compound & case & method & CBM depth below vacuum [eV] \\
\hline
Ge4Se3S & sheet & HSE & 3.05 \\